{"compound": "monoclinic Ti3S5Se", "space_group": "Cm, no. 8", "method": "rVV10", "K_0 [GPa]": 41}
{"compound": "MgZn2F6", "space_group": "P-31m", "system": "at 12 GPa", "method": "r²SCAN", "lowest zone-center optical phonon frequency (negative if imaginary) [cm-1]": 45.42, "mean electronic dielectric constant ε_∞": 2.294, "long-wavelength index of refraction (isotropic average)": 1.514}
{"compound": "monoclinic GaAlBSbP2", "space_group": "C2, no. 5", "method": "r²SCAN", "average electron effective mass [m0]": 0.33}
{"compound": "monoclinic Ca5As8", "space_group": "C2/m, no. 12", "method": "LDA", "mean atomic volume [Å³/atom]": 24}
{"compound": "orthorhombic LuGeBi", "space_group": "Cmcm, no. 63", "method": "SevenNet-l3i5 (machine-learned potential)", "lowest zone-center optical phonon frequency (negative if imaginary) [cm-1]": 26.83}
{"compound": "tetragonal VIr2Zn", "space_group": "P4/mmm, no. 123", "system": "-1% (001) biaxial strain", "method": "PBEsol", "remark": "without LO-TO splitting", "highest-frequency Γ mode without LO–TO splitting [cm-1]": 290}
{"compound": "cubic Mg2Sc6C", "space_group": "Fm-3m, no. 225", "method": "r²SCAN", "mean atomic volume [Å³/atom]": 22}
{"compound": "CuZnHgBSe4", "space_group": "I-4", "method": "HSE06", "calculated smallest direct gap [eV]": 1.294, "orientationally averaged effective hole mass (harmonic average) [m0]": 0.278}